First-principles data

DFT (r2SCAN) run on tetragonal SnCaF4 [P4/mmm] finished: bulk over shear modulus = 2.67, longitudinal sound speed = 5.33 km/s, transverse sound speed = 2.67 km/s, mean sound speed = 2.99 km/s, Debye temperature = 362 K, minimum lattice thermal conductivity = 0.98 W/(m K)
DFT (r2SCAN) run on tetragonal IrRuBaP2 [I-4m2] finished: bulk modulus = 105 GPa
r²SCAN+rVV10 run on Cs2CeHgCl6 [Pmmn] finished: calculated least direct gap with spin-orbit coupling = 0.50 eV
hybrid DFT (HSE06) run on orthorhombic Yb3O4Br [Cmcm] finished: calculated least direct gap = 4.51 eV